DFT results

ωB97M-V/SMD//B3LYP-D4 run on second intermediate in the aqueous cleavage of the Si-N bond of Si(NH2)3-N(SiH3)2 (a cluster model of silicon nitride) by HF2⁻ with NH4⁺, 3 further explicit waters, etchant at 1 mol/L, its parts already together, associative path; at this point: adduct finished: WBI of the newly formed Si–F bond = 0.57